{"formula": "[Sn(C6H4O2)(OH)4]²⁻ dissolved in water", "case": "octahedral, singlet, ligand bound by 2 phenolic O; ligand, in any protonation state: catecholate", "xc": "ωB97M-V/SMD//B3LYP-D4 with no outer waters", "intrinsic atomic orbital charge on Sn [e]": 1.90, "intrinsic atomic orbital charge on the catecholate ligand [e]": -1.38, "mean intrinsic atomic orbital charge per hydroxide ligand [e]": -0.63, "intrinsic atomic orbital charge on the most positive H [e]": 0.378}